Calculated properties

ωB97M-V//ωB97X-D3(BJ) run on gas-phase Br-loss channel [LaOBr]⁺ → [LaO]⁺ + Br (remark: not checked against measurements) finished: dissociation energy (T = 0 K) = 0.51 eV
ωB97M-V//ωB97X-D3(BJ) run on reaction Zn(OAc)⁺(g) → Zn⁺(g) + OAc(g) (remark: not checked against measurements) finished: dissociation energy (T = 0 K) = 3.58 eV
ωB97M-V//ωB97X-D3(BJ) run on gas-phase dissociation AlBr3(py)⁺ → AlBr3 + pyridine⁺, py: pyridine (remark: not checked against measurements) finished: dissociation energy (T = 0 K) = 1.80 eV
ωB97M-V//ωB97X-D3(BJ) run on gas-phase dissociation NiCl2(OMe2)⁺ → NiCl2 + Me2O⁺ (remark: not checked against measurements; a ground state's spin is unsure; spin-contaminated) finished: dissociation energy (T = 0 K) = 0.85 eV